| Crystal | Space group | Method | Remark | Enthalpy of formation [eV atom⁻¹] |
|---|---|---|---|---|
| BaNiSn2 | R-3m | HSE | doubtful: it includes the strain energy of another functional's geometry | -0.52 |
| ordered Ba0.25Sr0.75AuSn | C2/m | PET-MAD-S 1.6 (machine-learned potential) | doubtful: it relaxed to a cell whose proportions differ from the given one's by over 8% | -0.77 |
| CaCuPd3Zn2 | Fmm2 | GGA-PBEsol | - | -0.43 |
| ordered Mg0.5Cd0.5Te | R3m | r²SCAN | - | -0.81 |